DFT results

[r²SCAN+rVV10] initially bare W(110), after adsorbing 7.1 Br per nm², 0.85 nm² cell (remark: from a provisional projection): pre-modification mean ICOHP of the W-W back bonds that survive, at surface W that becomes bonded to 1 added Br = -2.60 eV, ICOHP_avg,after of retained W–W back bonds for surface W coordinated by 1 added Br = -2.55 eV